Crystal  Space group  Case  Theory  Remark  Result
anatase titanium dioxide  -  substitutional Co on the Ti site, charge +2, spin 3/2, about C1 symmetry, nucleus: Ti with 6 O at 1.86 to 2.32 Å, 3.13 Å from the atom with the most spin  DD-PBE0 on HSE06 geometries  not checked against measurements; a lower, rearranged state exists  ⁴⁷Ti quadrupolar coupling constant 28.3 MHz
2H-aluminum nitride  -  pair made of substitutional Ti on the Al site and substitutional Si on the Al site, charge 0, spin 1, about C1 symmetry, nucleus: Ti with 4 N at 2.06 to 2.18 Å, part of the defect and with the most spin  HSE06  not checked against measurements  ⁴⁷Ti quadrupolar coupling constant -10.9 MHz; EFG asymmetry parameter η 0.28
4H-silicon carbide  -  pair made of substitutional Ti on the Si site and substitutional As on the Si site, 4H polytype, charge 0, spin 1/2, on the hexagonal site of Si and the quasi-cubic site of Si, about Cs symmetry, nucleus: Ti with 4 C at 2.01 to 2.13 Å, part of the defect and with the most spin  HSE06  not checked against measurements  ⁴⁷Ti quadrupolar coupling constant -31.2 MHz; EFG asymmetry parameter η 0.19
monoclinic HfO2  P21/c  N on O's site next to Ti on Hf's site, charge 0, spin 1/2, on the O site with 3 Hf at a mean 2.08 Å, about C1 symmetry, nucleus: Ti with 6 O at 1.87 to 2.29 Å and 1 N at 1.95 Å, part of the defect, 1.95 Å from the atom with the most spin  HSE06  not checked against measurements; this charge is never the stable one  ⁴⁷Ti quadrupolar coupling constant -29.1 MHz; EFG asymmetry parameter η 0.67
tetragonal SrTiO3  I4/mcm  Co on Ti's site, charge -1, spin 2, about C1 symmetry, nucleus: Ti with 6 O at 1.84 to 2.04 Å, 3.87 Å from the atom with the most spin, mean of 3 alike  PBEsol on HSE06 geometries  not checked against measurements; the ground state is unsure; some of the distortion may be the host's own  ⁴⁷Ti quadrupolar coupling constant -10.1 MHz
beta-silicon nitride  -  pair made of substitutional Ti on the Si site and substitutional Mg on the Si site, charge -1, spin 1/2, about C1 symmetry, nucleus: Ti with 4 N at 1.77 to 1.91 Å, part of the defect, 4.59 Å from the atom with the most spin  PBEsol on HSE06 geometries  not checked against measurements  ⁴⁷Ti quadrupolar coupling constant -28.8 MHz
monoclinic ZrO2  P21/c  Ge on Zr's site next to Ti on Zr's site, charge +1, spin 1/2, about C1 symmetry, nucleus: Ti with 7 O at 1.84 to 2.44 Å, part of the defect, 2.02 Å from the atom with the most spin  HSE06  not checked against measurements; a lower, rearranged state exists; the sign means little, as η is near 1  ⁴⁷Ti quadrupolar coupling constant 25.1 MHz; EFG asymmetry parameter η 0.93